First-principles data

Q: What does r2SCAN+D4, for the best-conducting or the mean polarisation give for AcGeTe6 (space group Cm) (wavelength: 633, thickness: 10)?
A: The lowest plasmon resonance energy (max-conductivity or avg. polarization) is 16.16 eV.

Q: What does the Bethe-Salpeter equation (on r2SCAN's bands) give for Sb2O3 (space group Ama2)?
A: The lowest singlet exciton binding energy from the Bethe–Salpeter equation is 0.473 eV, the energy of the first bright exciton relative to the lowest singlet exciton is 0.000 meV and the singlet–triplet exchange splitting of the lowest exciton is 532.3 meV.